Simulation summary

Calculations on the initial uptake of MoO2Br2 after the inhibitor (dimethylamino)trimethylsilane (100 Pa; a layer with a one-molecule gap in each cell wherever it stays) on bare TiN(100) versus amorphous SiO2 with 4.1 OH per nm² (gas-phase precursor at a pressure of 10 Pa) with transition-state theory on optB88-vdW//r2SCAN+rVV10 (no better than guessing on published processes) (remark: r2SCAN+rVV10 missed its lab check on sticking probabilities; first steps on ideal surfaces, not a film's selectivity; one patch of a glass that a learned potential made; the slab has a lower form; this approach missed its lab check on selectivity) yield a log10 of the uptake rate on TiN(100) over that on SiO2 (250 °C) of 5.9.